DFT results

Task: estimate the DFT-PBEsol result for PtSnS (space group Pca21).
Answer: electron effective mass 0.21 m_e